Calculated properties

We ran rev-vdW-DF2 on HCOOH on Cl/Mo(110) at an Cl precoverage of 5.3 atoms/nm² (lateral cell area: 1.12 nm²) (remark: the layer rearranges into a higher form than its reference, and a lower one may exist) and found that its minimum adsorbate–surface O–Mo distance is 2.10 Å, its minimum adsorbate–surface C–Mo distance is 2.43 Å, its max. O-C bond length (adsorbate) is 1.47 Å, its C–H bond length in the adsorbate is 1.10 Å and its O–H bond length in the adsorbate is 0.98 Å.